compound & theory & remark & result & observed \\
\hline
Fm-3m InTe(100) on Fm-3m LaSe(100) & r2SCAN+rVV10 & - & work of separation 1.51 J/m²; shortest distance across 3.36 Å; contact potential 2.01 eV & - \\
film of Fd$\bar{3}$m Bi$_2$Ru$_2$O$_7$(111) on P6$_3$/mmc InSe(0001) & r2SCAN+rVV10 & this method failed a lab check: work of separation & work of separation 0.363 J/m² & - \\
Pm-3m FeCo(110) on P63/mmc V2AlC(0001) & r2SCAN+rVV10 & - & work of separation 5.26 J/m²; shortest distance across 2.41 Å; contact potential 0.0939 eV & - \\
Pmmn Cu3Sn(100) on I41/amd TiO2(101) & r2SCAN+rVV10 & this method failed a lab check: work of separation & work of separation 0.490 J/m² & - \\
film of R$\bar{3}$m CuCrO$_2$(1$\bar{1}$02) on C2/m Ga$_2$O$_3$(100) & r2SCAN+rVV10 & - & work of separation 1.97 J/m²; shortest distance across 1.94 Å; interface dipole -0.0699 eV & - \\
film of Fm$\bar{3}$m TiC(100) on P6$_3$mc AlN(10$\bar{1}$0) & r2SCAN+rVV10 & this method failed a lab check: work of separation & work of separation 1.56 J/m² & - \\
film of Fm$\bar{3}$m Ag(111) on P2/c ScNbO$_4$(010) & r2SCAN+rVV10 & this method failed a lab check: work of separation & work of separation 0.686 J/m² & - \\
film of Fm$\bar{3}$m Ir(111) on P6$_3$/mmc Ru(0001) & r2SCAN+rVV10 & - & work of separation 6.30 J/m²; shortest distance across 2.66 Å; contact potential 0.502 eV & - \\
film of I$\bar{4}$2m Cu$_2$CdSnS$_4$(001) on C2/c Ba$_2$ZnO$_3$(001) & r2SCAN+rVV10 & - & work of separation 0.629 J/m²; shortest distance across 1.86 Å; interface dipole 1.09 eV & - \\
P63/mmc Er(0001) on P63/mmc Tm(0001) & r2SCAN+rVV10 & - & work of separation 2.75 J/m²; shortest distance across 3.44 Å; contact potential -0.0121 eV & - \\
film of I4$_1$/a SrMoO$_4$(112) on P2$_1$/c La$_2$SiO$_5$(100) & r2SCAN+rVV10 & - & work of separation 1.26 J/m²; shortest distance across 2.48 Å; interface dipole 1.77 eV & - \\
film of C2/c CaGa$_4$O$_7$(100) on Pbca PdSe$_2$(001) & r2SCAN+rVV10 & - & work of separation 0.599 J/m²; shortest distance across 2.34 Å; interface dipole 1.14 eV & - \\
P-62m Pd2Si(11-21) on F-43m AlSb(110) & r2SCAN+rVV10 & this method failed a lab check: work of separation & work of separation 1.40 J/m² & - \\
Co(0001) on top of TiC(001) & r2SCAN+rVV10 & - & work of separation 3.33 J/m²; work of adhesion (at most twice the metal's surface energy) 3.33 J/m²; contact angle 72.2 degrees; spacing 1.78 Å & Co on TiC: work of adhesion 3.64 J/m² (liquid metal (wetting), wetting experiments) \\
Au(001) on HfO2(100) (polar orthorhombic hafnia structure) & r2SCAN+rVV10 & this method failed a lab check: a work of adhesion's change between two substrates & work of separation 0.700 J/m²; work of adhesion (at most twice the metal's surface energy) 0.699 J/m²; contact angle 120 degrees & - \\
Fm-3m Pd(100) on Pm-3m NbO(100) & r2SCAN+rVV10 & - & work of separation 4.72 J/m²; shortest distance across 2.43 Å; contact potential 1.74 eV & - \\
Fm-3m SrO(100) on P63mc CuI(11-20) & r2SCAN+rVV10 & - & work of separation 0.557 J/m²; shortest distance across 1.94 Å; interface dipole -2.26 eV & - \\
F-43m SiC(110) on P42/nmc ZrO2(100) & r2SCAN+rVV10 & - & work of separation 2.27 J/m²; shortest distance across 1.64 Å; interface dipole 1.86 eV & - \\
film of Pm$\bar{3}$m Cu$_3$Au(111) on I4/mmm Gd$_2$BiO$_2$(001), coincidence cell 3 & r2SCAN+rVV10 & - & work of separation 2.77 J/m²; shortest distance across 2.79 Å; contact potential 0.865 eV & - \\
film of Fm$\bar{3}$m Pt(100) on Cmcm Ta$_3$N$_5$(023) & r2SCAN+rVV10 & this method failed a lab check: work of separation & work of separation 2.49 J/m² & - \\
film of 4H SiC(11$\bar{2}$0) on Pbca HfO$_2$(010) & r2SCAN+rVV10 & - & work of separation 4.36 J/m²; shortest distance across 1.66 Å; interface dipole 0.215 eV & - \\
film of Pm$\bar{3}$m ZrIr$_3$(111) on Fm$\bar{3}$m Au(111) & r2SCAN+rVV10 & - & work of separation 3.57 J/m²; shortest distance across 2.81 Å; contact potential -0.507 eV & - \\
K(110) on top of Ta-terminated ε-TaN-structured TaN(0001) & r2SCAN+rVV10 & - & work of separation 1.39 J/m²; work of adhesion (at most twice the metal's surface energy) 0.265 J/m²; contact angle 0 degrees; spacing 2.64 Å & - \\
Fdd2 Sr3P4(010) on Fd-3m Si(110) & r2SCAN+rVV10 & - & work of separation 1.33 J/m²; shortest distance across 2.29 Å; interface dipole -2.13 eV & - \\
film of P6$_3$/mmc Re(0001) on Fm$\bar{3}$m ZrO$_2$(111) & r2SCAN+rVV10 & this method failed a lab check: work of separation & work of separation 1.51 J/m² & - \\
film of R$\bar{3}$ ZnPdF$_6$(12$\bar{3}$2) on C2/m In$_2$Ge$_2$O$_7$(010) & r2SCAN+rVV10 & - & work of separation 1.21 J/m²; shortest distance across 1.88 Å; interface dipole 1.13 eV & - \\
film of Fd$\bar{3}$m TiW(100) [bcc (100)] on I$\bar{4}$2m NiSi$_3$P$_4$(100) & r2SCAN+rVV10 & this method failed a lab check: work of separation & work of separation 4.44 J/m² & - \\
film of P6$_3$/mmc SrCuAs(10$\bar{1}$2) on P$\bar{4}$m2 AlInAs$_2$(100) [zincblende (110)] & r2SCAN+rVV10 & - & work of separation 1.36 J/m²; shortest distance across 2.43 Å; interface dipole -1.39 eV & - \\
film of R$\bar{3}$m PdCoO$_2$(0001) on Cmcm CaPtO$_3$(110) & r2SCAN+rVV10 & this method failed a lab check: work of separation & work of separation 3.60 J/m² & - \\
film of P2$_1$/c Pt$_5$Se$_4$(001) on I$\bar{4}$2m V$_3$S(110) & r2SCAN+rVV10 & - & work of separation 2.20 J/m²; shortest distance across 2.44 Å; contact potential 1.74 eV & - \\
film of Fm$\bar{3}$m Cu(100) on Fm$\bar{3}$m LuN(100) & r2SCAN+rVV10 & this method failed a lab check: work of separation & work of separation 1.76 J/m² & - \\
film of Pnma Ca$_2$GeO$_4$(101) on Fm$\bar{3}$m Rb$_2$SnCl$_6$(111), coincidence cell 2 & r2SCAN+rVV10 & - & work of separation 0.540 J/m²; shortest distance across 2.75 Å; interface dipole -0.289 eV & - \\